According to transition-state theory with Eckart tunneling on r2SCAN-D4//ωB97X-D3(BJ), the gas-phase formation of In(SiHCl2)(CH3)2 and CH4 from In(CH3)3 and SiH2Cl2 by silylation (remark: not checked against measurements) has a common logarithm of the high-pressure limiting rate coefficient in cm³ molecule⁻¹ s⁻¹ at 100 °C of -30.6, a common logarithm of the high-pressure limiting rate coefficient in cm³ molecule⁻¹ s⁻¹ at 200 °C of -27.4, a common logarithm of the high-pressure limiting rate coefficient in cm³ molecule⁻¹ s⁻¹ at 300 °C of -25.2 and a common logarithm of the high-pressure limiting rate coefficient in cm³ molecule⁻¹ s⁻¹ at 400 °C of -23.7.

At the ωB97M-V//ωB97X-D3(BJ) level, the gas-phase electron-impact dissociative ionization e + Zr(GeH3)Cl3 → ZrCl3⁺ + GeH3 + 2e (remark: not checked against measurements) shows a thermodynamic threshold (T = 0 K) of 10.15 eV.

At the RPBE//rev-vdW-DF2 level, loss of the CH3C(O)CHC(CH2)O ligand from Rh(CH3C(O)CHC(CH2)O)* to the Rh(111) surface, leaving Rh* (remark: this method puts whole depositions too far uphill) shows a surface reaction energy ΔE, each adsorbate in its own cell of 0.40 eV.

According to DFT-r2SCAN, an O atom (neighbours Zn at 1.97 Å (which has 5 O), In at 2.06 Å (3 O), In at 2.28 Å (6 O); 3.36 Å from the defect) at an O vacancy (charge +1; the missing O was bonded to 2 In and 2 Zn; nearest metals In at 1.8 Å, In at 2.3 Å, Zn at 2.5 Å, Zn at 2.9 Å and Zn at 2.9 Å) in amorphous ternary oxide containing indium and zinc in a mole ratio of 1 to 3 (remark: not checked against measurements; a learned potential made the glass; it may ionize in a larger cell; this form is never the stable one in HSE06) has a ¹⁷O isotropic hfcc of -43.8 MHz, a ¹⁷O hyperfine principal value (smallest in magnitude) of -29.8 MHz, a ¹⁷O hyperfine coupling Ayy (intermediate-magnitude principal value) of -30.1 MHz and a largest-magnitude principal value of the ¹⁷O hyperfine tensor of -71.6 MHz.

At the BEEF-vdW on rescaled rev-vdW-DF2 geometries level, Br-substituted Ru(10-10) (one host atom replaced in the top layer) (Br relaxes off the site) (remark: the same calculation in rev-vdW-DF2 missed its lab check on pure metals; metastable, as the impurity lies lower away from the site) shows an E_sub (Br from HBr(g) − ½H2(g), Ru to Ru(s)) of -0.75 eV and a segregation energy relative to the equivalent site 4.6 Å below the surface (negative if this site is favored) of -5.19 eV.

According to DD-PBE0 on HSE06 geometries, the C–N complex (C_O–N_O) in monoclinic hafnium oxide [P21/c, #14] (charge 0, spin 1/2, on the O site with 4 Hf at a mean 2.20 Å and the O site with 3 Hf at a mean 2.08 Å, about C1 symmetry, nucleus: Hf with 6 O at 2.02 to 2.36 Å and 1 C at 2.31 Å, 2.31 Å from the atom with the most spin) (remark: this charge is never the stable one; the isotropic part lacks core polarization) has a ¹⁷⁷Hf Fermi contact hyperfine interaction of -25.8 MHz and a ¹⁷⁷Hf anisotropic hyperfine parameter b (A∥ = a + 2b) of 1.89 MHz.

At the harmonic transition-state theory on optB88-vdW//rev-vdW-DF2 level, the reaction Mo(N(CH3)2)(NH3)* → Mo(HN(CH3)2)(NH2)* on Mo/N-terminated β-Mo2N(001) (remark: the same calculation in rev-vdW-DF2 missed its lab check on barriers) shows a log10(k1/s⁻¹), forward step, T = 200 °C of -0.5, a log10(k1/s⁻¹), forward step, T = 300 °C of 2.1, a log10(k1/s⁻¹), forward step, T = 400 °C of 3.9 and a log10 of the reverse rate constant in s⁻¹ at 300 °C of 1.2.

At the DFT-HSE06 level, Sc on Ga's site next to a vacancy of Ga in wurtzite GaN [P63mc] (net spin 1 μB at charge -2 and 0 μB at charge -3) shows a (2-/3-) triple acceptor level above the valence band of 2.16 eV and a (2-/3-) triple acceptor level below the conduction band of 1.05 eV.

According to r2SCAN+rVV10, a bilayer of MoSSe (Se-Mo-S from the bottom) on MoSSe (S-Mo-Se from the bottom) midway between AbA BaB and AbA CbC stacking (sites lettered from the bottom, anions in capitals) (remark: not checked against measurements) has a total energy referenced to the AbA BaB-stacked structure of 23.19 meV per unit cell and a d_int (distance between the layers' facing atomic planes) of 3.435 Å.

At the r2SCAN ΔSCF on r2SCAN+rVV10 geometries level, a surface Al atom (bonded to 6 Ru and 4 Al, and to Al of the adsorbate; 0.1 Å below the adsorbate-free surface's top heavy atom) beside intact adsorbed AlCl3 on clean RuAl(110) (coverage 1.00 per nm²) (remark: its lab check passed, but had no case like this; at best metastable, as a reacted form is lower) shows an Al 2p3/2 BE shift from the substrate signal of 0.21 eV, an initial-state Al 2p3/2 chemical shift referenced to the substrate signal of 0.38 eV and a ΔBE_final(Al 2p3/2) vs. substrate peak of -0.17 eV.

At the r2SCAN+rVV10 level, the etch step (*Ge)(*GeH)(*Si)SiH + H2O(g) → (*Ge)(*GeH)SiH(OH) + *SiH (H2O breaking the Si-Si back bond) on H-covered Si0.5Ge0.5(100) surface (2×1, 1 H on each dimer atom) (at the Si that starts bonded to H at 1.49, Si at 2.36, Ge at 2.40 and Ge at 2.45 Å, whose 2.36 Å bond breaks, 1.22 nm² cell) (remark: not checked against measurements; one random arrangement of the alloy) shows an energy of adsorption before reaction (negative = favourable) of -0.26 eV, a ΔE_rxn from isolated reactants to product of -0.19 eV and a reaction energy ΔE at the best site identified (product minus isolated reactants) of -0.26 eV.

According to ωB97M-V//r2SCAN+rVV10, the reaction Hf(OCH3)2* + 2 F* → Hf vacancy + HfF2(OCH3)2(g) at a top Hf atom (originally bonded to already come out onto the surface, 6.3 Å from its site, and has 6 F) on fluorinated m-HfO2(-111) with 18.3 F/nm² (in a rebuilt form of the surface, 1.31 nm² cell) (remark: not checked against measurements; includes a rearrangement of the surface; the surface has many rebuilt forms, and lower ones may exist; the surface is metastable, as it has a lower form) has an energy change on desorption of the etch product of 3.51 eV.